DFT results

BaSr3Zn2 [No. 99], -1% [001] uniaxial strain by r²SCAN+SOC → N(E) within ~0.2 eV of EF 0.831 states/eV per atom, energy difference ΔE with respect to the unstrained lattice 0.361 meV atom⁻¹, uniaxial stress (+ tensile, − compressive) -0.314 GPa
Ba2CaPbSe4 [No. 10] by PBEsol → calculated minimum direct band gap 2.146 eV